Task: estimate the PBEsol result for orthorhombic Ti3Co(100) surface [Imm2] (8.6 Å slab).
Answer: work function φ 3.65 eV

Q: What does BEEF-vdW give for cubic ScZrRuCo(110) surface [F-43m] (6.7 Å slab)?
A: The work function φ is 4.31 eV.

Task: estimate the r2SCAN+SOC result for the (100) surface of Cs2NbCl4I2 [I4/mmm] (11.6 Å film).
Answer: work function φ 4.32 eV

Task: estimate the PBEsol result for cubic Fr3Bi(110) surface [Fm-3m] (9.9 Å slab).
Answer: work function φ 2.34 eV